{"formula": "ZrTa2NbN4", "sg": "P-6m2", "xc": "vdW-DF-cx", "density of states within about 0.4 eV of the Fermi level [states/eV per atom]": 0.249}
{"formula": "ordered Zr₀.₅Ti₁.₅C", "sg": "P3̄m1", "case": "nitrogen on the carbon site (next to 6 Ti), sublattice concentration 1/12", "xc": "r²SCAN", "density of states within about 0.4 eV of the Fermi level [states/eV per atom]": 0.773}
{"formula": "In3NSb2", "sg": "I-4m2", "xc": "BEEF-vdW", "density of states within about 0.4 eV of the Fermi level [states/eV per atom]": 0.268}
{"formula": "Ba₂LaZrO₆", "sg": "C2/m", "case": "neutral barium vacancy defect, cell size N_atoms = 30", "xc": "WC", "remark": "doubtful: the cells may differ in a second way, such as a distortion that only some of them made, so their differences needn't come from the stated change", "density of states within about 0.4 eV of the Fermi level [states/eV per atom]": 0.857}
{"formula": "Ca₂PtGe₃", "sg": "P6/mmm", "case": "barium on the calcium site (next to 8 Ge and 4 Pt), sublattice concentration 1/8", "xc": "PBEsol", "density of states within about 0.4 eV of the Fermi level [states/eV per atom]": 0.283}
{"formula": "Pt2PdAl", "sg": "Fmmm", "case": "Ge substituting for Al, 1 in 8", "xc": "HSE06", "density of states within about 0.4 eV of the Fermi level [states/eV per atom]": 0.390}
{"formula": "Cd₃MnS₂Se₂", "sg": "C2/m", "xc": "r²SCAN", "density of states within about 0.4 eV of the Fermi level [states/eV per atom]": 0.088, "spin polarisation near the Fermi level [%]": 84.98, "largest spin moment on one atom [μB]": 4.432}
{"formula": "V₄Mo₂MnFe", "sg": "Pmm2", "xc": "mBEEF", "remark": "doubtful: the average over energy may be far from the value at the Fermi level itself, and can even change the other way", "density of states within about 0.4 eV of the Fermi level [states/eV per atom]": 0.586}
{"formula": "Hf6CuGa2", "sg": "P-62m", "xc": "r²SCAN", "density of states within about 0.4 eV of the Fermi level [states/eV per atom]": 0.823}
{"formula": "RhCu₂Zn₅", "sg": "C2/m", "case": "neutral rhodium antisite on the zinc site (next to 4 Cu, 2 Rh and 6 Zn), cell size N_atoms = 32", "xc": "HSE12", "density of states within about 0.4 eV of the Fermi level [states/eV per atom]": 0.213}
{"formula": "Ru₂CoPtAl₄", "sg": "Cmmm", "case": "neutral cobalt vacancy defect, cell size N_atoms = 32", "xc": "HSE06", "density of states within about 0.4 eV of the Fermi level [states/eV per atom]": 0.249, "spin polarisation near the Fermi level [%]": -4.17, "net spin moment of the cell [μB]": 2.683, "largest spin moment on one atom [μB]": 1.423}
{"formula": "ZrZn₃", "sg": "P6₃/mmc", "case": "neutral zinc vacancy defect, cell size N_atoms = 24", "xc": "PBEsol", "density of states within about 0.4 eV of the Fermi level [states/eV per atom]": 0.443}
{"formula": "Ti₄SiC₂S", "sg": "Amm2", "xc": "LDA", "density of states within about 0.4 eV of the Fermi level [states/eV per atom]": 0.364}
{"formula": "TiTaNbIr", "sg": "F4̄3m", "xc": "LDA", "density of states within about 0.4 eV of the Fermi level [states/eV per atom]": 0.789}
{"formula": "LaZrNi₄Ga₂", "sg": "P6̄m2", "case": "lead on the gallium site, sublattice concentration 1/8", "xc": "r²SCAN", "density of states within about 0.4 eV of the Fermi level [states/eV per atom]": 0.674}
{"formula": "Ag4Sb3AsSe4", "sg": "Pm", "xc": "LDA", "density of states within about 0.4 eV of the Fermi level [states/eV per atom]": 0.108}
{"formula": "Y4Rh3Au", "sg": "P4/mmm", "case": "La substituting for Y (13-fold site), 1 in 16", "xc": "r²SCAN", "density of states within about 0.4 eV of the Fermi level [states/eV per atom]": 0.537}
{"formula": "Zr4In2N", "sg": "I41/amd", "xc": "PBEsol", "density of states within about 0.4 eV of the Fermi level [states/eV per atom]": 0.626}
{"formula": "ZrTiCSe", "sg": "P63mc", "case": "Si substituting for C, 1 in 8", "xc": "PBEsol", "density of states within about 0.4 eV of the Fermi level [states/eV per atom]": 0.304}
{"formula": "Ta₇VC₈", "sg": "P1̄", "case": "neutral carbon vacancy defect (site 1 of 4), cell size N_atoms = 32", "xc": "r2SCAN+SOC", "density of states within about 0.4 eV of the Fermi level [states/eV per atom]": 0.353}
{"formula": "MgLa₅Sc₂", "sg": "I4mm", "case": "neutral magnesium self-interstitial, cell size N_atoms = 32", "xc": "HSE06", "density of states within about 0.4 eV of the Fermi level [states/eV per atom]": 0.989}
{"formula": "TaN", "sg": "P6̄2m", "xc": "r²SCAN", "density of states within about 0.4 eV of the Fermi level [states/eV per atom]": 0.098}
{"formula": "YSc₅Rh₃Pd₃", "sg": "Imm2", "xc": "PBEsol", "density of states within about 0.4 eV of the Fermi level [states/eV per atom]": 0.601, "shear modulus (Hill average) [GPa]": 37.09, "Young's modulus (Hill average) [GPa]": 101.7, "highest zone-centre vibration of the computed cell [cm⁻¹]": 260.4, "energy of mixing from Sc2RhPd and Y2RhPd in the Fm-3m structure [meV/atom]": 15.19, "Poisson's ratio (Hill average)": 0.371}
{"formula": "MnFe₆Ga₆", "sg": "Immm", "case": "neutral manganese antisite on the gallium site (6-fold site), cell size N_atoms = 26", "xc": "HISS", "density of states within about 0.4 eV of the Fermi level [states/eV per atom]": 0.259, "spin polarisation near the Fermi level [%]": -29.36, "net spin moment of the cell [μB]": 41.72, "largest spin moment on one atom [μB]": 4.256}